Calculated properties

With HSE06 hybrid DFT, we obtain for a vacancy of Ti in anatase TiO2 (space group I41/amd) (net spin 2 μB at charge 0 and 1 μB at charge -1, in a metastable form at charge -1) (remark: one charge is never the lowest (negative U)) a transition level above valence band (0/-1) of 2.19 eV and a transition level below conduction band (0/-1) of 1.48 eV.
With rev-vdW-DF2, we obtain for the reaction Al(N(CH3)2)2(Me-amd)* → Al(N(CH3)2)(Me-amd)* + N(CH3)2* on Al-terminated Ni2Al3(10-11) (Me-amd: N,N'-dimethylacetamidinate) (remark: this method puts whole depositions too far uphill) a reaction energy (each species adsorbed separately) of -0.36 eV.
With HSE06 on r2SCAN geometries, we obtain for a Ga atom (bonded to 5 O; 2.76 Å from the defect) at an O vacancy (charge 0; the missing O was bonded to 2 In and 2 Ga; nearest metals Ga at 1.6 Å, In at 1.8 Å, In at 2.5 Å, Ga at 2.8 Å and Zn at 2.9 Å) in amorphous oxide with a metal composition of In:Ga:Zn = 2:3:1 (remark: such values missed their lab check; a learned potential made the glass) a quadrupole coupling C_Q of ⁷¹Ga of 15.2 MHz.
With HSE06+D3(BJ), we obtain for an O vacancy near the interface of amorphous HfO2 on monolayer WS2 (4.2 Å into the amorphous HfO2 from interface 1, at a site bonded to 3 Hf) (remark: one site in one model; one charge is only metastable; this method missed its lab check; includes rebonding) a mass-weighted displacement ΔQ between the charge states (+1/0) of 4.2 amu^½ Å.
Calculations on N2O* → N2* + O* on Mo(110) precovered with 2.7 CH2CHCH2/nm² (A = 1.12 nm²) with optB88-vdW//rev-vdW-DF2 (remark: the same calculation in rev-vdW-DF2 missed its lab check on clean surfaces' barriers; an adsorbed state may be short-lived; it may split as it lands) yield an activation barrier from the adsorbed reactant of 0.00 eV.
Calculations on an O atom (neighbours Ga at 1.82 Å (which has 4 O), Zn at 1.94 Å (4 O), Zn at 1.96 Å (4 O)) in amorphous Ga-Zn-O with Ga:Zn = 1:5 (melt-quench model no. 7, without defects, 1 eV smearing, energy calibration from the experimental ZnO peak position) with r2SCAN with a full core hole (remark: such values missed their lab check; a learned potential made the glass) yield an onset of the O K-edge absorption (where the cross-section reaches 0.25 Mb) of 532.15 eV, a centroid of the O K-edge absorption (over 528 to 548 eV) of 538.56 eV, a peak energy of the O K-edge absorption (1st of 4 peaks) of 534.2 eV, a peak energy of the O K-edge absorption (2nd of 4 peaks) of 536.7 eV, a peak energy of the O K-edge absorption (3rd of 4 peaks) of 542.9 eV and a peak energy of the O K-edge absorption (4th of 4 peaks) of 546.0 eV.
With r2SCAN with half a core hole, we obtain for an O atom (neighbours In at 2.19 Å (which has 6 O), In at 2.20 Å (5 O), In at 2.25 Å (6 O), In at 2.30 Å (6 O); 2.02 Å from the defect) at an O vacancy (charge +2; the missing O was bonded to 2 In and 2 Ga; nearest metals Ga at 2.3 Å, Ga at 2.3 Å, In at 2.4 Å, In at 2.4 Å and In at 3.6 Å) in amorphous In-Ga-O with In:Ga = 2:1 (remark: such values missed their lab check; a learned potential made the glass) a shift of the onset of the O K-edge absorption (relative to the same atom without the defect) of 0.15 eV and a shift of the centroid of the O K-edge absorption (relative to the same atom without the defect) of -0.76 eV.
With rev-vdW-DF2, we obtain for the band of the Mo-O stretch of O bonded to Mo (one mode per cell) at the reacting site after the step O-H* + MoO2Cl2 → O-MoO2Cl* + HCl on hydroxylated hexagonal La2O3(0001), with 10.0 OH per nm² (1.2 nm² cell) (remark: not checked against measurements; one of several forms of this termination; the product may have lower forms) an infrared intensity (per cell, field normal to the surface) of 35 km/mol.
Calculations on the gas-phase dissociative electron attachment e⁻ + WCl5(NHtBu) → WCl5⁻ + NHtBu with B2GP-PLYP-D3(BJ)//ωB97X-D3(BJ) (remark: not checked against measurements) yield a thermochemical threshold energy at 0 K of -0.72 eV.
With PBEsol on r2SCAN geometries, we obtain for amorphous In2O3 with one added Ti atom (Fermi level in the centre of the gap) (remark: not checked against measurements; a learned potential made the glass; the cell was lower at charge +3, which isn't counted) a most stable charge state of 4 e.
Calculations on gaseous MoF4(NH2) (name: amidotetrafluoromolybdenum) with binary-encounter-Bethe (BEB) theory on Hartree-Fock orbitals with an ωB97M-V threshold (remark: not checked against measurements) yield a total electron-impact ionization cross section at 10 eV of 0.00235 Å², a total electron-impact ionization cross section at 12 eV of 0.0755 Å² and a total electron-impact ionization cross section at 15 eV of 0.268 Å².
With r2SCAN meta-GGA, we obtain for a Zn atom (bonded to 4 O; 3.69 Å from the defect) at an O vacancy holding two H (charge +2; as one H on metal and a hydroxyl; the missing O was bonded to 4 In; nearest metals In at 2.2 Å, In at 2.2 Å, In at 2.5 Å, Zn at 3.0 Å and In at 3.1 Å) in amorphous In-Ga-Zn oxide (In:Ga:Zn = 2:1:3) (remark: such values missed their lab check; a learned potential made the glass; includes a lasting rearrangement of the glass) a quadrupole coupling C_Q of ⁶⁷Zn of 26.6 MHz and a field-gradient asymmetry η of 0.48.
With r2SCAN meta-GGA, we obtain for the complex formed by a lithium interstitial and a sulfur-for-oxygen substitution in low quartz (silicon dioxide) (total magnetic moment 1 μB for q = 0 and 0 μB for q = -1) (remark: one charge is never the lowest (negative U)) a mass-weighted displacement ΔQ between the charge states (0/-1) of 5.61 amu^½ Å and a largest displacement of an atom between the charge states (0/-1) of 0.44 Å.
With DD-PBE0 on HSE06 geometries, we obtain for a manganese-for-silicon substitution in sinoite (disilicon dinitride oxide) (charge -1, spin 2, about C1 symmetry, nucleus: Si with 1 O at 1.63 Å and 3 N at 1.68 to 1.73 Å, 2.96 Å from the atom with the most spin) (remark: the isotropic part lacks core polarization) an isotropic ²⁹Si hyperfine coupling a of -4.70 MHz and an axial ²⁹Si hyperfine coupling b (A∥ = a + 2b) of -0.65 MHz.
With r2SCAN-D4/SMD//B3LYP-D4, we obtain for the cleavage of the Si-N bond in Si(NH2)2(OH)-NH2 (Si3N4 cluster model) by aqueous HF in the presence of H3PO4 (3 more waters included explicitly, 1 mol dm⁻³ etchant with its components already associated, proceeds associatively) (remark: this method missed its lab check) a Gibbs energy of the fourth transition state relative to the separated reactants (Si-O forms, 25 °C) of -68.0 kJ/mol, a Gibbs energy of the fifth intermediate relative to the separated reactants (adduct, 25 °C) of -112.9 kJ/mol, a Gibbs energy of the sixth intermediate relative to the separated reactants (adduct, 25 °C) of -145.0 kJ/mol, a Gibbs energy of the sixth transition state relative to the separated reactants (Si-N breaks, 25 °C) of -110.4 kJ/mol and a Gibbs energy of the product complex relative to the separated reactants (25 °C) of -156.5 kJ/mol.
With LAK + defect scattering theory, we obtain for interstitial O in TiSi2 (space group Cmcm) (remark: not checked against measurements) a residual resistivity in the dilute limit (averaged over directions) of 33.2 μΩ cm per at.%.
With DFT (PBEsol), we obtain for tantalum trialuminide (TaAl3) (space group I4/mmm, #139) (D0₂₂, uniaxial tension along [100], other stresses relaxed) (remark: past the first instability in r2SCAN) a true tensile stress (at 13.8% tensile strain) of 20.6 GPa, a true tensile stress (at 14.4% tensile strain) of 20.4 GPa and a true tensile stress (at 15% tensile strain) of 19.3 GPa.
Calculations on a Ga atom (neighbours O at 1.84, 1.85 and 1.85 Å; nearest metal Ga at 3.06 Å; 1.69 Å from the defect) with the most spin in its sphere at an O vacancy with one H 4.3 Å away (charge 0; as H on metal; the missing O was bonded to 3 Ga; the metals nearest to the vacant site are Ga at 1.7 Å, Zn at 2.0 Å, In at 2.1 Å, Ga at 3.1 Å and Zn at 3.4 Å) in amorphous oxide with a metal composition of In:Ga:Zn = 1:4:1 with r2SCAN meta-GGA (remark: not checked against measurements; a learned potential made the glass; this method's Ga and In couplings were 30 to 70% too small in two measured radicals; the isotropic part lacks core polarization; this form is never the stable one in HSE06) yield an isotropic ⁶⁹Ga hyperfine coupling of 1802 MHz, a principal ⁶⁹Ga hyperfine value (smallest in size) of 1731 MHz, a principal ⁶⁹Ga hyperfine value (middle in size) of 1734 MHz and a principal ⁶⁹Ga hyperfine value (largest in size) of 1941 MHz.
With G0W0@ωB97X-D3(BJ)//ωB97X-D3(BJ), we obtain for gaseous ScOF (name: fluorooxoscandium) (remark: not checked against measurements) a binding energy of occupied level 1 (counted from the highest, with levels of like energy grouped) of 10.1 eV, a binding energy of occupied level 2 (counted from the highest, with levels of like energy grouped) of 10.4 eV, a binding energy of occupied level 3 (counted from the highest, with levels of like energy grouped) of 13.3 eV, a binding energy of occupied level 4 (counted from the highest, with levels of like energy grouped) of 13.7 eV, a binding energy of occupied level 5 (counted from the highest, with levels of like energy grouped) of 25.3 eV and a binding energy of occupied level 6 (counted from the highest, with levels of like energy grouped) of 33.8 eV.
Calculations on a molybdenum interstitial in corundum (aluminum oxide) (total magnetic moment 1 μB for q = +5 and 2 μB for q = +4) with HSE06 hybrid DFT (remark: the same atoms are lower as another defect; an unsure charge correction) yield a mass-weighted displacement ΔQ between the charge states (+5/+4) of 0.98 amu^½ Å and a largest displacement of an atom between the charge states (+5/+4) of 0.09 Å.
Calculations on the reaction CH3(g) + H* → CH4(g) (abstraction by a radical) at a surface Si atom on H-covered Si(111) (1.15 nm² cell) with transition-state theory on HSE06-D3(BJ)//r2SCAN+rVV10 with a CCSD(T) cluster correction (remark: r2SCAN+rVV10 missed its lab check on barriers) yield a log10 of the rate of crossing the barrier in s⁻¹ (from the gas at 1 Torr, per free site, 400 °C) of 3.2, a log10 of the rate of crossing the barrier in s⁻¹ (from the gas at 1 Torr, per free site, 600 °C) of 3.5, a log10 of the rate of crossing the barrier in s⁻¹ (from the gas at 1 Torr, per free site, 800 °C) of 3.7 and a log10 of the rate of crossing the barrier in s⁻¹ (from the gas at 1 Torr, per free site, 1000 °C) of 3.9.
Calculations on O on Sb's site in zinc-blende GaSb (space group F-43m) (net spin 1 μB at charge 0 and 0 μB at charge -1, in a metastable form at charge -1) with HISS (remark: one charge is never the lowest (negative U)) yield a mass-weighted displacement ΔQ between the charge states (0/-1) of 4.82 amu^½ Å and a largest displacement of an atom between the charge states (0/-1) of 0.49 Å.
Calculations on the complex formed by a boron-for-silicon substitution and an aluminum-for-silicon substitution in zinc-blende silicon carbide (global-minimum configuration found for each charge state) with HSE06 hybrid DFT (remark: not checked against measurements) yield a transition level above valence band (0/-1) of 0.50 eV, a pressure coefficient of the transition level's height above the valence band (0/-1) of -8 meV/GPa and a pressure coefficient of the transition level's depth below the conduction band (0/-1) of 6 meV/GPa.
Calculations on an In atom (bonded to 6 O; 2.03 Å from the defect) at an O vacancy (charge +2; the missing O was bonded to 3 In; nearest metals In at 2.0 Å, In at 2.1 Å, In at 2.2 Å, In at 3.4 Å and In at 3.6 Å) in amorphous In2O3 (a-In2O3) with r2SCAN meta-GGA (remark: such values missed their lab check, which had only other elements; a learned potential made the glass) yield a quadrupole coupling C_Q of ¹¹⁵In of 142 MHz and a field-gradient asymmetry η of 0.33.
Calculations on the complex formed by a vacant magnesium site and a scandium-for-magnesium substitution in B1 magnesia (global-minimum configuration found for each charge state) with DD-r2SCAN (remark: not checked against measurements) yield a transition level above valence band (+1/0) of 1.48 eV, a pressure coefficient of the transition level's height above the valence band (+1/0) of -6 meV/GPa and a pressure coefficient of the transition level's depth below the conduction band (+1/0) of 70 meV/GPa.
With r2SCAN meta-GGA, we obtain for N diffusion in Ir (bulk) (remark: this method missed its lab check) an activation energy including any defect formation of 2.26 eV.
With r2SCAN-D4/SMD//B3LYP-D4, we obtain for the aqueous SiF3-OSi(OH)3 + OH⁻ reaction (Si–O cleavage, SiO2 cluster model) (with 1 more explicit water and 1 M etchant, adduct-forming associative path) (remark: this method missed its lab check; with so few waters the separated reactants lie too high, so the etchant seems too reactive) a Gibbs energy of the reactant complex relative to the separated reactants (25 °C) of -46.1 kJ/mol, a Gibbs energy of the first transition state relative to the separated reactants (Si-O forms and H transfer, 25 °C) of -38.8 kJ/mol, a Gibbs energy of the first intermediate relative to the separated reactants (adduct, 25 °C) of -113.3 kJ/mol, a Gibbs energy of the second transition state relative to the separated reactants (Si-O forms, 25 °C) of -80.0 kJ/mol, a Gibbs energy of the second intermediate relative to the separated reactants (adduct, 25 °C) of -79.6 kJ/mol and a Gibbs energy of the third transition state relative to the separated reactants (Si-O breaks and H transfer, 25 °C) of -31.5 kJ/mol.
With DFT (PBEsol), we obtain for the band of the rock of NH2 bonded to Si (the lower in wavenumber of 2 such; 2 modes per cell) at the reacting site after the step Ru(dmbd)(CO)3 → Ru(dmbd)(CO)2* + CO (dmbd = 2,3-dimethylbutadiene) on β-Si3N4(0001) surface terminated with 6.0 NH2 and 6.0 NH per nm² (simulation cell of 1.5 nm²) (remark: not checked against measurements; the product may have lower forms) an infrared intensity (per cell, field normal to the surface) of 2.1 km/mol.
With HSE06 hybrid DFT, we obtain for the complex formed by a hydrogen interstitial and a vacant molybdenum site in 2H-molybdenum disulphide (2H polytype, at the measured lattice, charge -3, Cs symmetry, local vibrational mode: the 3rd highest of 3, a bend or wag of H across its bond to S) (remark: the structure may be metastable in r2SCAN) a harmonic wavenumber of 687 cm-1.
With DFT (PBEsol), we obtain for a 6-atom Ta cluster on bare ZrN(100) (lowest form found, unreacted with the surface) (remark: the same calculation in r2SCAN+rVV10 missed its lab check; a larger cell may hold a lower, longer shape) a binding energy per atom against isolated adatoms (positive if bound) of 2.03 eV, an energy to detach one atom as an isolated adatom of 2.73 eV, an energy per atom relative to the bulk metal of 1.62 eV, a binding energy per atom against free atoms (positive if bound) of 7.31 eV, an energy to split into adsorbed clusters of 4 and 2 atoms of 2.11 eV and an energy to split into adsorbed clusters of 3 and 3 atoms of 4.06 eV.
Calculations on brittle cleavage along a (001) sheet of Ir solutes occupying Mo lattice sites in molybdenum disilicide (MoSi2) (space group I4/mmm, #139) (C11b structure, 2.44 Ir per nm² or 1 per 4 primitive cells of the plane, charge-neutral cell, cleaved between atomic planes 1.33 Å apart, Si-terminated on both sides, Ir at the relaxed surface after cleavage) with r2SCAN meta-GGA yield a Bader charge of Ir of -1.78 e, a shortest Ir-Si distance of 2.378 Å and a height of Ir above the outermost host atom of -1.55 Å.
With r2SCAN on HSE06 geometries, we obtain for the complex formed by a lithium interstitial and a zinc-for-gallium substitution in monoclinic gallium(III) oxide (charge +1, spin 1/2, on the Ga site with 4 O at a mean 1.84 Å, about C1 symmetry, nucleus: Li with 4 O at 1.74 to 2.12 Å, 1 Ga at 2.27 Å and 1 Zn at 2.27 Å, part of the defect, 3.55 Å from the atom with the most spin) an isotropic ⁷Li hyperfine coupling a of -0.17 MHz, an axial ⁷Li hyperfine coupling b (A∥ = a + 2b) of 0.43 MHz, a quadrupole coupling eQVzz/h of ⁷Li of -0.32 MHz and a net spin on the atom (in its Voronoi cell) of 0.000 electrons.